DFT results

SevenNet-l3i5 (machine-learned potential) run on Pt5NiGe3 (#38) finished: enthalpy of formation = -0.39 eV per atom
PET-OMat-S (machine-learned potential) run on La2Ru2PbSi (#99) finished: enthalpy of formation = -0.48 eV per atom
PET-OMat-S (machine-learned potential) run on Ta2Pb (I4/mmm) finished: enthalpy of formation = 0.35 eV per atom
DFT (PBEsol) run on CoPd2PtS6 (#148) finished: enthalpy of formation = -0.29 eV per atom
MACE-MPA-0 (machine-learned potential) run on ordered Cs2Cd0.5Zn0.5Sn (#12) (remark: doubtful: it relaxed to a cell whose proportions differ from the given one's by over 8%) finished: enthalpy of formation = -0.16 eV per atom
hybrid DFT (HSE06) run on SrZnBiF (#129) finished: enthalpy of formation = -1.80 eV per atom
DFT-LDA run on HgCoS2 (#194) (remark: doubtful: it includes the strain energy of another functional's geometry) finished: enthalpy of formation = -0.44 eV per atom
hybrid DFT (HSE06) run on AlTaNi2 (#123) finished: enthalpy of formation = -0.42 eV per atom
RPA@r²SCAN run on LiGe2 (R-3m) (remark: doubtful: it includes the strain energy of another functional's geometry) finished: enthalpy of formation = -0.07 eV per atom
DFT-LDA run on Nb6MoRu (#139) (remark: doubtful: it includes the strain energy of another functional's geometry) finished: enthalpy of formation = -0.13 eV per atom
MACE-MPA-0 (machine-learned potential) run on RbScS2 (#194) finished: enthalpy of formation = -1.72 eV per atom
hybrid DFT (HSE06) run on AuSnSb (#156) (remark: doubtful: it includes the strain energy of another functional's geometry) finished: enthalpy of formation = -0.03 eV per atom